rutile MgF₂, As substituting for F
functional: HSE06
remark: this charge state isn't settled
distance from the As atom to its nearest neighbour, Mg (charge -2): 2.35 Å
displacement of the As atom from the lattice site (charge -2): 1.17 Å